Computed values

| Formula | Symmetry | System | Method | Remark | Result |
|---|---|---|---|---|---|
| AuAl2 | Fm-3m | He migration by the interstitial mechanism, on the way He takes a site of Al and pushes that atom out, at the highest saddle for diffusion in three dimensions, He next to 1 Al and 1 Au, host Al displaced off the lattice sites | r²SCAN | - | He Bader charge -0.12 e; QTAIM atomic basin volume of He 5.8 Å3 |
| ditantalum nitride | P-31m | He interstitial migration, highest TS for 2D diffusion in the (001) plane, He coordination: 3 Ta + 1 N | r²SCAN | - | He Bader charge -0.20 e; QTAIM atomic basin volume of He 3.8 Å3 |
| a-SiOₓ (x = 1.75, Si40O70 model) | - | one He atom, most favorable site in one cell, center to nearest glass atom 3.09 Å before insertion, shortest contact after insertion 3.10 Å for He–O, no thermal motion | r2SCAN+rVV10 | the glass is a bond-switching model | net Bader charge of the helium atom -0.01 e; maximum displacement d_max of any glass atom 0.02 angstrom; energy cost of deforming the glass 0.00 eV |